First-principles data

compound	space group	case	functional	remark	lowest thermodynamically stable charge state [e]
zircon (ZrSiO4)	-	substitutional Ta on the Si site	HSE06	the carriers may be the host's own; a charge may not be stable; a further charge may be stable; this method missed its lab check	-3
Ga7AlAs8	F-43m	substitutional Ru on the Ga site, an ordered alloy, on the 4a site with 4 As neighbours at a mean 2.46 Å	DD-RSH-CAM	a charge may not be stable	-2
cubic scandium(III) oxide	-	Ni at an interstitial site	DD-RSH-CAM	a lower state may be missing; a further charge may be stable; this method missed its lab check	0.00
Al8SbAs7	F-43m	substitutional W on the Al site, an ordered alloy, on the 16e site with 3 As + 1 Sb neighbours at a mean 2.49 Å	DD-RSH-CAM	a charge may not be stable	-1
cubic La2O3	Ia-3	interstitial Ar	r2SCAN with HSE06 band edges	the carriers may be the host's own; a lower state may be missing; a further charge may be stable	-1
rhombohedral aluminum trifluoride	-	substitutional S on the F site	HSE06	a further charge may be stable; not checked against measurements	-1
m-zirconium oxide	-	B at an interstitial site	r2SCAN with HSE06 band edges	a lower state may be missing; a further charge may be stable	-3
hexagonal molybdenum(IV) telluride	-	substitutional Sc on the Mo site	r2SCAN+rVV10 with HSE06 band edges	a charge may not be stable; this method missed its lab check	-3